Compound; Symmetry; Theory; Shear modulus [GPa]; Young's modulus [GPa]
KBaBi2O6; I-42m; r2SCAN; 70; 176